First-principles data

## GaAlTeS [#156]
r²SCAN+D3(BJ) results
remark: doubtful
hole eff. mass (directional harmonic avg.): 0.262 m₀